First-principles data

Crystal  Symmetry  System  Functional  Remark  Barrier to splitting gaseous H2 in RPBE [eV]  Transition-state energy for splitting H2 in RPBE [eV]  Energy of H2's fragments side by side in RPBE [eV]
Ag4Pd3  No. 71  (110) face  RPBE  on (110), next to Pd  0.12  0.12  -0.48